First-principles data

According to r2SCAN, an O atom (bonded to 3 In and 1 Zn; 3.60 Å from the defect) at interstitial H (charge -1; as H on metal; nearest metals In at 1.9 Å, In at 2.2 Å, Ga at 2.8 Å, Zn at 2.9 Å and In at 2.9 Å) in a-In–Ga–Zn–O with cation ratio In:Ga:Zn = 3:1:1 (remark: such values missed their lab check; a learned potential made the glass; usually not the lowest form at this charge; the sign means little, as η is near 1) has a ¹⁷O NMR quadrupolar coupling parameter C_Q of 2.60 MHz and an electric field gradient asymmetry parameter of 0.99.
According to r2SCAN with semicore states, an O atom (bonded to 1 In and 2 Ga at 1.83 to 2.21 Å) in amorphous indium gallium oxide with an atomic In:Ga ratio of 2:1 (melt-quench model no. 4, without defects) (remark: such values missed their lab check; a learned potential made the glass) has a ¹⁷O NMR quadrupolar coupling parameter C_Q of 4.94 MHz.
At the HSE06 on r2SCAN geometries level, an O atom (bonded to 1 In and 2 Ga; 2.55 Å from the defect) at an O vacancy with one H 3.5 Å away (charge -1; as H on metal; the missing O was bonded to 3 In and 1 Ga; the metals nearest to the vacant site are In at 1.6 Å, In at 1.8 Å, In at 2.2 Å, Zn at 3.5 Å and Ga at 3.6 Å) in amorphous InGaZnO4 (remark: such values missed their lab check; a learned potential made the glass; metals trap two of the electrons, and in HSE06 such forms are almost never as stable as charge +1; the sign means little, as η is near 1) shows a ¹⁷O NMR quadrupolar coupling parameter C_Q of 5.04 MHz.
At the r2SCAN level, an O atom (bonded to 2 In and 1 Ga; 2.77 Å from the defect) at an O vacancy holding two H (charge 0; as two H on metals; the missing O was bonded to 2 In and 2 Ga; nearest metals Ga at 2.2 Å, Ga at 2.2 Å, In at 2.3 Å, In at 2.8 Å and In at 3.4 Å) in amorphous In-Ga oxide (In:Ga = 1:1) (remark: such values missed their lab check; a learned potential made the glass; the sign means little, as η is near 1) shows a ¹⁷O NMR quadrupolar coupling parameter C_Q of -4.27 MHz and an electric field gradient asymmetry parameter of 0.98.
At the HSE06 on r2SCAN geometries level, an O atom (bonded to 2 Ga and 1 Zn; 3.07 Å from the defect) (the higher in coupling of 2 such) at an O vacancy holding one H (charge +1; as H on metal; the missing O was bonded to 2 Ga and 1 Zn; nearest metals Ga at 1.7 Å, Zn at 2.1 Å, Ga at 2.4 Å, Zn at 3.5 Å and Zn at 3.6 Å) in a-In–Ga–Zn–O with cation ratio In:Ga:Zn = 1:1:2 (remark: such values missed their lab check; a learned potential made the glass) shows a ¹⁷O NMR quadrupolar coupling parameter C_Q of 5.31 MHz.
According to LAK on r2SCAN geometries, an O atom (bonded to 1 In and 3 Zn; 2.84 Å from the defect) at an O vacancy holding one H (charge -1; as H on metal; the missing O was bonded to 4 Zn; nearest metals Zn at 1.8 Å, Zn at 1.8 Å, Zn at 2.0 Å, Zn at 2.1 Å and Zn at 2.9 Å) in amorphous In-Zn oxide (In:Zn = 1:2) (remark: such values missed their lab check; a learned potential made the glass; it may ionize in a larger cell; metals trap two of the electrons, and in HSE06 such forms are almost never as stable as charge +1) has a ¹⁷O NMR quadrupolar coupling parameter C_Q of -2.14 MHz.
According to LAK on r2SCAN geometries, an O atom (bonded to 2 Ga and 1 Zn; 3.25 Å from the defect) at an O vacancy (charge 0; the missing O was bonded to 1 Ga and 2 Zn; nearest metals Ga at 1.4 Å, Zn at 1.5 Å, Zn at 1.8 Å, Ga at 3.3 Å and Ga at 3.4 Å) in amorphous gallium zinc oxide with an atomic Ga:Zn ratio of 1:1 (remark: such values missed their lab check; a learned potential made the glass; the sign means little, as η is near 1) has a ¹⁷O NMR quadrupolar coupling parameter C_Q of 3.38 MHz.
At the HSE06 on r2SCAN geometries level, an O atom (bonded to 2 In and 2 Ga; 3.18 Å from the defect) at an O vacancy (charge 0; the missing O was bonded to 2 In and 2 Ga; nearest metals In at 1.9 Å, Ga at 1.9 Å, Ga at 2.4 Å, In at 2.4 Å and In at 3.6 Å) in a-In–Ga–Zn–O with cation ratio In:Ga:Zn = 2:3:1 (remark: such values missed their lab check; a learned potential made the glass; the sign means little, as η is near 1) shows a ¹⁷O NMR quadrupolar coupling parameter C_Q of 2.60 MHz.
According to r2SCAN, an O atom (bonded to 3 In; 3.26 Å from the defect) at two interstitial H from a split H2 (charge 0; as one H on metal and a hydroxyl; the metals nearest to either H are In at 1.8 Å, Zn at 2.3 Å, Zn at 2.4 Å, In at 2.8 Å and In at 2.8 Å) in amorphous indium zinc oxide with an atomic In:Zn ratio of 5:1 (remark: such values missed their lab check; a learned potential made the glass) has a ¹⁷O NMR quadrupolar coupling parameter C_Q of 3.51 MHz and an electric field gradient asymmetry parameter of 0.38.
At the r2SCAN level, an O atom (bonded to 1 In and 2 Ga; 3.06 Å from the defect) at an O vacancy holding two H (charge +2; as one H on metal and a hydroxyl; the missing O was bonded to 2 In and 1 Ga; nearest metals Ga at 1.9 Å, In at 2.7 Å, Ga at 3.0 Å, Ga at 3.2 Å and In at 3.4 Å) in amorphous indium gallium oxide with an atomic In:Ga ratio of 1:2 (remark: such values missed their lab check; a learned potential made the glass) shows a ¹⁷O NMR quadrupolar coupling parameter C_Q of 4.64 MHz and an electric field gradient asymmetry parameter of 0.79.
At the r2SCAN level, an O atom (bonded to 2 Ga and 1 Zn; 3.46 Å from the defect) at an O vacancy (charge 0; the missing O was bonded to 1 Ga and 2 Zn; nearest metals Ga at 1.5 Å, Zn at 1.6 Å, Zn at 2.5 Å, Ga at 3.2 Å and Ga at 3.5 Å) in amorphous gallium zinc oxide with an atomic Ga:Zn ratio of 5:1 (remark: such values missed their lab check; a learned potential made the glass) shows a ¹⁷O NMR quadrupolar coupling parameter C_Q of 4.91 MHz and an electric field gradient asymmetry parameter of 0.23.
According to r2SCAN, an O atom (bonded to 4 In; 2.64 Å from the defect) at interstitial H (charge +1; as a hydroxyl; nearest metals In at 2.6 Å, In at 2.6 Å, In at 2.6 Å, In at 2.7 Å and In at 2.8 Å) in amorphous In2O3 (remark: such values missed their lab check; a learned potential made the glass; the sign means little, as η is near 1) has a ¹⁷O NMR quadrupolar coupling parameter C_Q of -2.05 MHz and an electric field gradient asymmetry parameter of 0.98.
At the HSE06 on r2SCAN geometries level, an O atom (bonded to 2 In and 1 Ga; 3.80 Å from the defect) at an O vacancy with one H 4.0 Å away (charge -1; as H on metal; the missing O was bonded to 2 In and 2 Zn; the metals nearest to the vacant site are In at 1.3 Å, In at 1.7 Å, In at 2.8 Å, Zn at 3.8 Å and Ga at 3.8 Å) in a-In–Ga–Zn–O with cation ratio In:Ga:Zn = 3:1:2 (remark: such values missed their lab check; a learned potential made the glass; metals trap two of the electrons, and in HSE06 such forms are almost never as stable as charge +1) shows a ¹⁷O NMR quadrupolar coupling parameter C_Q of 5.01 MHz.
At the r2SCAN level, an O atom (bonded to 1 Ga and 3 Zn; 3.80 Å from the defect) at interstitial H (charge -1; as a hydroxyl; nearest metals Zn at 2.4 Å, Zn at 2.5 Å, Zn at 2.6 Å, Zn at 2.6 Å and Zn at 2.8 Å) in amorphous gallium zinc oxide with an atomic Ga:Zn ratio of 1:5 (remark: such values missed their lab check; a learned potential made the glass; it may ionize in a larger cell; metals trap two of the electrons, and in HSE06 such forms are almost never as stable as charge +1; includes a lasting rearrangement of the glass) shows a ¹⁷O NMR quadrupolar coupling parameter C_Q of 3.14 MHz and an electric field gradient asymmetry parameter of 0.65.
At the r2SCAN level, an O atom (bonded to 1 In, 2 Ga and 1 Zn; 2.89 Å from the defect) at an O vacancy (charge 0; the missing O was bonded to 2 Ga; nearest metals Ga at 1.7 Å, Ga at 1.7 Å, Zn at 2.7 Å, Ga at 2.9 Å and Zn at 3.1 Å) in a-In–Ga–Zn–O with cation ratio In:Ga:Zn = 1:4:1 (remark: such values missed their lab check; a learned potential made the glass) shows a ¹⁷O NMR quadrupolar coupling parameter C_Q of -2.83 MHz and an electric field gradient asymmetry parameter of 0.24.
According to HSE06 on r2SCAN geometries, an O atom (bonded to 2 In, 1 Ga and 1 Zn; 3.87 Å from the defect) at interstitial H (charge -1; as H on metal; nearest metals Ga at 1.6 Å, Zn at 2.1 Å, In at 2.8 Å, Zn at 3.0 Å and Zn at 3.2 Å) in a-In–Ga–Zn–O with cation ratio In:Ga:Zn = 1:2:1 (remark: such values missed their lab check; a learned potential made the glass; usually not the lowest form at this charge) has a ¹⁷O NMR quadrupolar coupling parameter C_Q of 0.84 MHz.